Compound; Space group; System; Functional; Remark; Surface energy [J/m2]
orthorhombic ordered Ba0.5Sr0.5Ge (010); Pmc2_1; 18.8 Å film; HSE06; doubtful: it includes the strain energy of another functional's geometry; 0.7